Computed values

Sb3AsSe6 (R3)
functional: r2SCAN meta-GGA
modulus of elasticity in shear: 5 GPa
elastic modulus: 13 GPa

ordered Ga2TeSe3.875S0.125 (Cm)
functional: HSEsol
calculated band gap Eg: 2.20 eV

Fe13Si2 (P-1)
functional: r2SCAN meta-GGA
atomic volume: 11.5 Å^3/atom

PbZn7In16O32 (P-43m)
functional: Slack's formula on r²SCAN's elastic constants
phonon thermal conductivity at T = 300 K (Slack model): 1.5 W m⁻¹ K⁻¹

AlW3O8 (P-1)
functional: r²SCAN+U
theoretical density: 9.15 g/cm³
energy above the lowest-energy combination of other phases: 55 meV atom⁻¹

Ba2CuScO4 (P4/mmm)
functional: r2SCAN meta-GGA
theoretical density: 5.47 g/cm³
energy above the lowest-energy combination of other phases: -41 meV atom⁻¹
cohesive energy per atom: 5.72 eV/atom

C6O2F4 (P2_1/c), H in an interstitial position
functional: the study of a defect in HSE06 (with r²SCAN+rVV10's lattice and size correction)
HSE06 donor ionization energy: 1.85 eV
HSE06-calculated depth ΔE of the deepest defect level from the closer of Ec and Ev: 0.98 eV
formation energy of interstitial H⁺ at the valence band maximum (HSE06, relative to H2 gas): -0.82 eV

PrCd2Sn (P4/mmm)
functional: r²SCAN+rVV10
modulus of elasticity in shear: 40 GPa
elastic modulus: 98 GPa

Sr2PBr (R-3m)
functional: HSE06 hybrid DFT
calculated band gap Eg: 2.24 eV

Sr3Ga4O9 (R32), (10-11)-oriented surface
functional: r2SCAN meta-GGA
remark: perhaps lowered by a distortion
surface energy σ: 0.89 J/m²

CaTh(AsO4)2 (I-4m2)
functional: r2SCAN meta-GGA
bulk modulus: 125 GPa

ordered Ga0.2Al0.8Sb (R3m)
functional: the study of doping limits (r²SCAN, against HSE06's band edges)
p-type doping limit relative to the valence band maximum: -0.56 eV
n-type Fermi-level limit below EC: -0.24 eV
doping limit (lesser of n-type and p-type): -0.56 eV

SrTi2As2O (P4/mmm), (001)-oriented surface
functional: r2SCAN meta-GGA
surface energy σ: 0.57 J/m²

ScPtSn (P-62c)
functional: r²SCAN+rVV10
theoretical density: 10.32 g/cm³
energy above the lowest-energy combination of other phases: -103 meV atom⁻¹
cohesive energy per atom: 5.70 eV/atom
Fermi-level density of states: 0.42 per eV per atom

UIr2Ge2 (P4/nmm), (102) surface
functional: r2SCAN meta-GGA
r2SCAN-calculated adsorption energy E_ads for H2O: -0.75 eV
r2SCAN-calculated adsorption energy E_ads for NH3: -0.96 eV
H2O adsorption energy minus NH3 adsorption energy with the r2SCAN meta-GGA functional: 0.211 eV

Cu16Mg8RhGe7Te32 (I-42m)
functional: r²SCAN+rVV10
modulus of elasticity in shear: 18 GPa
elastic modulus: 49 GPa

MnRh4In3 (P4/mmm), (100)-oriented surface
functional: r²SCAN+rVV10
surface energy σ: 1.85 J/m²

ordered AgGa0.5Al0.5O2 (P2/m)
functional: r2SCAN meta-GGA
modulus of elasticity in shear: 55 GPa
elastic modulus: 150 GPa

LiCa3OsO6 (R-3c)
functional: r2SCAN meta-GGA
theoretical density: 5.17 g/cm³
energy above the lowest-energy combination of other phases: -27 meV atom⁻¹
cohesive energy per atom: 5.52 eV/atom

Zr13Zn2 (P-1), (010)-oriented surface
functional: r2SCAN meta-GGA
work function Φ: 3.44 eV

HgV2O6 (Pbcn), (010) surface
functional: r²SCAN+rVV10
ionization potential (IP): 8.11 eV

Ag2TiO3 (C2/c)
functional: an optimally tuned hybrid (PBE-based)
tuned fraction of short-range exact exchange: 38.0 %
second central moment of the Wannier function used in the tuning procedure: 0.74 Å²

ordered GaTe0.5S0.5 (P3m1)
functional: an optimally tuned hybrid (PBE-based)
tuned fraction of short-range exact exchange: 36.6 %
second central moment of the Wannier function used in the tuning procedure: 4.36 Å²

La2WO6 (Pmn21), Hf on La's site
functional: the study of a defect in HSE06 (with r²SCAN's lattice and size correction)
HSE06 donor ionization energy: 0.77 eV
HSE06-calculated depth ΔE of the deepest defect level from the closer of Ec and Ev: 0.95 eV

CdBeS2 (I-42d)
functional: r2SCAN meta-GGA
atomic volume: 19.0 Å^3/atom

CaGaP (P4/nmm), (111)-oriented surface
functional: r2SCAN meta-GGA
work function Φ: 3.91 eV

Ca32Ti7WN32 (P1), (1-10)-oriented surface
functional: r2SCAN meta-GGA
remark: may be polar
surface energy σ: 0.92 J/m²

BaHgO2 (R-3m)
functional: HSE06 hybrid DFT
calculated band gap Eg: 3.99 eV

BaAu3Si (I4mm), (112)-oriented surface
functional: r2SCAN meta-GGA
non-dissociative H2O adsorption energy with the r2SCAN functional: -0.76 eV

HfSe (P-6m2)
functional: r²SCAN+rVV10
modulus of elasticity in shear: 85 GPa
elastic modulus: 213 GPa

ordered Mg0.8Zn0.2Se (P2_1)
functional: r2SCAN meta-GGA
modulus of elasticity in shear: 19 GPa
elastic modulus: 51 GPa

Nb2PdSn (Fm-3m)
functional: r²SCAN+rVV10
formation energy: -0.05 eV/atom